TASK gives the H interstitial near the SiO$_2$/4H-SiC(1$\bar{1}$00) interface (on the a-SiO$_2$ side, 1.8 Å from interface 1, bonds to O: 1 at charge +1, 1 at charge -1) (remark: one site in one model; shallow levels aren't counted; the H stays a proton, with its electrons on the stack's own atoms) a q(E$_F$ = E$_{VBM}$), 4H-SiC of 1 e and an equilibrium defect charge with E$_F$ aligned to the bottom of the conduction band of 4H-SiC of -1 e.